DFT results

compound & symmetry & system & theory & remark & result \\
\hline
monoclinic Ni$_8$CoFe$_2$Mn & C2/m, monoclinic & - & DFT (PBE) & - & shortest distance from Mn to its first shell of neighbours 2.501 Å; longest distance from Mn to its first shell of neighbours 2.528 Å \\
alpha-Sr$_3$P$_2$O$_8$ & R-3m, rhombohedral & biaxially strained by +1.6% in the (0001) plane, cell otherwise fixed & PBE0@PBE & - & theoretical band gap 8.34 eV \\
rhombohedral TiMg$_2$SiO$_6$ & R3, rhombohedral & ε = +3% along [0001], all other strain components zero & DFT (PBE) & - & theoretical smallest direct gap 3.385 eV \\
monoclinic Cu$_2$NCl & C2, monoclinic & keeping the Cu$_2$NBr lattice & PBE+D3 & doubtful & density of states within about 0.2 eV of the Fermi level 0.245 states/eV per atom \\